First-principles data

Crystal & Space group & Functional & Remark & Enthalpy of mixing ΔH$_{mix}$ from the R-3m end members Ba$_{3}$Nb$_{2}$O$_{8}$ and Pb$_{3}$Nb$_{2}$O$_{8}$ [meV/atom] \\
\hline
BaPb$_{2}$Nb$_{2}$O$_{8}$ & R3m, #160 & MACE-MPA-0 (machine-learned potential) & doubtful: the cell and its end members may not have kept one structure & -4.256 \\